DFT results

Cs<sub>2</sub>S<sub>4</sub>SeTe (No. 1) was studied in PET-OMAD-S (machine-learned potential), where its bulk modulus B equals 15 GPa.
Within PET-MAD-S 1.6 (machine-learned potential), CsCu<sub>2</sub>RbSSe (No. 8) (superlattice, 2/2 stacking) is found to have a bulk modulus B of 17 GPa.
Co<sub>4</sub>Cu<sub>3</sub>Ni<sub>3</sub>Pt<sub>2</sub> (No. 26) (superlattice, 2/2 stacking) was studied in EAM (force field), where its bulk modulus B equals 177 GPa.
Co<sub>2</sub>Si<sub>2</sub>Ti (No. 139) was studied in PET-OMat-S (machine-learned potential), where its bulk modulus B equals 174 GPa.
CuNiPdTa (No. 25) (superlattice, 2/2 stacking) was studied in PET-OMat-S (machine-learned potential), where its bulk modulus B equals 195 GPa.
RhSiS (P21/c) was studied in MACE-MPA-0 (machine-learned potential), where its bulk modulus B equals 99 GPa.
Within PET-OMat-S (machine-learned potential), AlFe<sub>3</sub>Ge<sub>2</sub> (No. 123) is found to have a bulk modulus B of 177 GPa.
Within r2SCAN meta-GGA, CoIn<sub>2</sub> (No. 140) (remark: doubtful) is found to have a bulk modulus B of 101 GPa.
Within PET-OMat-S (machine-learned potential), Au<sub>2</sub>NiRu (No. 99) is found to have a bulk modulus B of 168 GPa.
Within PET-OMat-S (machine-learned potential), silver indium selenide (No. 166) is found to have a bulk modulus B of 60 GPa. When AgInSe2 (chalcopyrite, I-42d) is measured, the bulk modulus is 42 GPa.
Within GGA-PBEsol, AsCaPRb<sub>2</sub>Sr (No. 6) (superlattice, 2/2 stacking) is found to have a bulk modulus B of 22 GPa.
Within GGA-PBEsol, Mo<sub>5</sub>Nb<sub>2</sub>W<sub>5</sub> (No. 13) (superlattice, 2/2 stacking) is found to have a bulk modulus B of 281 GPa.
AuCdSc<sub>2</sub> (No. 123) was studied in GGA-PBEsol, where its bulk modulus B equals 93 GPa.
Within PET-OMAD-S (machine-learned potential), Cu<sub>2</sub>KNaTe<sub>2</sub> (No. 164) is found to have a bulk modulus B of 32 GPa.
GaPtSi (No. 129) was studied in SevenNet-l3i5 (machine-learned potential), where its bulk modulus B equals 111 GPa.
BaPb<sub>4</sub>Sr (No. 10) (superlattice, 1/1 stacking) was studied in PET-OMAD-S (machine-learned potential) (remark: doubtful: it relaxed to a cell whose proportions differ from the given one's by over 8%), where its bulk modulus B equals 30 GPa.